Calculated properties

zinc-blende GaAs (F-43m), Ba on Ga's site
functional: r2SCAN
shortest Ba–As bond length, q = +1: 2.95 Å
displacement of Ba from the lattice site in charge state +1: 1.21 Å
shortest Ba–As bond length, q = 0: 2.93 Å
displacement of Ba from the lattice site in charge state 0: 1.11 Å
shortest Ba–As bond length, q = -1: 2.89 Å
displacement of Ba from the lattice site in charge state -1: 1.03 Å